DFT results

Crystal  Case  Method  Remark  Optical effective mass of the undoped host in the rigid-band approximation at the same electron concentration [m_0]  ħω_p (unscreened, undoped host in the RBA, equal electron density) [eV]
BAs:Sn (F-43m, N_Sn = 5.7×10²⁰ cm⁻³, 1.56% of B sites)  periodically repeated neutral dopants, lattice constants fixed at the undoped r2SCAN values, no SOC  r2SCAN  the same calculation in HSE06 missed its lab check  0.330  1.54